compound	case	theory	remark	log10 of the rate constant of crossing the barrier in s⁻¹ (25 °C)	log10 of the rate constant of crossing the barrier in s⁻¹ (250 °C)	log10 of the rate constant of crossing the barrier in s⁻¹ (600 °C)
2×1-reconstructed Si₀.₅Ge₀.₅(100) surface, one Cl per dimer atom	etch step (*Si)2GeCl2 → the surface without it + GeCl2(g) (GeCl2 leaving; once the site has reacted with 1 Cl2), site with one Ge atom initially bonded to two Cl (2.14, 2.24 Å) and two Si (2.37, 2.46 Å), 1.22 nm² surface cell	transition-state theory on RPBE//r2SCAN+rVV10	r2SCAN+rVV10 missed its lab check on barriers; a lower path may exist; includes the strain of a crowded layer; one random arrangement of the alloy	-2.2	4.5	8.1